Calculated properties

When a Fe-on-Ru substitution in Ba3CaRu2O9 in P-3m1 (16.7% Fe-doped) is calculated with PBEsol, the N(E) within ~0.4 eV of E_F is 0.254 states/eV per atom, the net spin magnetization integrated over the cell is 0.000 μ_B and the highest spin moment of any atom is 2.026 μ_B.

We ran HSE06 on the (110) surface of MgSc3Ir2 in P4/mmm (8.8 Å film) (remark: doubtful) and found that its N(E) within ~0.2 eV of E_F is 0.743 states/eV per atom.

When a C-on-N substitution in Y5N in R-3m (substitution level 1/4) is calculated with PBEsol, the N(E) within ~0.4 eV of E_F is 1.094 states/eV per atom.

We ran PBEsol on a (001) slab of RbTiSe2 (ca. 8 Å thick, in the ordered crystal's own setting, outermost Se sites occupied by S) and found that its net magnetization is 0.25 μ_B/atom.